First-principles data

Task: estimate the r2SCAN molecular dynamics result for one impact of a neutral 5 eV Ar atom on graphite (0001) substrate (angle to normal: 60°, impact parameters: 1.80 Å and 0.95 Å (two top-layer C atoms), slab temperature: 0 K) (remark: not checked against measurements; the total energy wasn't well conserved; the error in the total energy is over a tenth of the energy lost; one trajectory, not a mean).
Answer: reflected Ar kinetic energy 3.82 eV and E_f/E_i of the scattered Ar 76.3 %

Task: estimate the r2SCAN molecular dynamics result for one impact of a neutral 50 eV Ar atom on bare Si₀.₅Ge₀.₅(100)-p(2×2) with asymmetric dimers (incident at 75° from the normal, on a line that passes 1.98 Å from Ge at the top and 1.95 Å from Si 0.9 Å below the top, slab at 0 K) (remark: not checked against measurements; the error in the total energy is over a tenth of the energy lost; one trajectory, not a mean).
Answer: reflected Ar kinetic energy 48.81 eV and E_f/E_i of the scattered Ar 97.6 %